the reaction Hf(N(CH3)2)2(Cp)* → Hf(N(CH3)2)(Cp)* + N(CH3)2* on Si-terminated HfSi(210) (axes b < c < a) was studied in harmonic transition-state theory on rev-vdW-DF2 (remark: this method missed its lab check on barriers), where its log10 of the forward rate constant in s⁻¹ (200 °C) equals 2.4, its log10 of the forward rate constant in s⁻¹ (300 °C) equals 4.4, its log10 of the forward rate constant in s⁻¹ (400 °C) equals 5.7 and its log10 of the backward rate constant in s⁻¹ (300 °C, per site at unit coverages) equals 5.5. Al_In + F near the interface of amorphous HfO₂ on amorphous In₂O₃ (6.7 Å into the amorphous In2O3 from interface 1) was studied in HISS (remark: one site in one model; includes a wider rearrangement of the stack; not checked against measurements), where its passivation reaction energy (negative if exothermic) exchanging atoms with F2 molecules (Fermi level at mid-gap of amorphous In2O3) equals -3.13 eV and its passivation reaction energy (negative if exothermic) from HF, releasing 1/2 H2 (Fermi level at mid-gap of amorphous In2O3) equals -0.09 eV.